DFT results

formula, case, theory, remark, ¹⁷O C_Q [MHz], EFG tensor asymmetry
a-InGaZnO4 obtained at a quenching rate of 3 K ps⁻¹, "O atom (bonded to 2 In, 1 Ga and 1 Zn at 1.88 to 2.21 Å), quenched structure 8, no defects", DFT (r2SCAN), "such values missed their lab check; a learned potential made the glass; the sign means little, as η is near 1", 1.73, 0.99